First-principles data

DFT-r2SCAN gives CaY2SnO6 [R3] (+3% biaxial strain in the (10-10) plane) a volume per atom of 14.4 Å³ per atom.

mTASK predicts that NaCl-type BaTe (-0.75% biaxial strain in the (001) plane) has a theoretical minimum direct energy gap of 3.738 eV.

evGW0@r2SCAN gives CsIF₆ [R-3, no. 148] (-2% biaxial strain in the (10-10) plane) a theoretical band gap of 7.32 eV.

DFT-r2SCAN predicts that Al₂GaPAs₂ [I-4m2, no. 119] has a lattice parameter a of 3.968 Å, a c lattice constant of 16.77 Å, a density of 3.830 g/cm^3, an avg. NN distance rNN of 2.418 Å, a smallest first-neighbour distance of phosphorus of 2.392 Å and a longest P–X distance (X = first-shell neighbor) of 2.392 Å.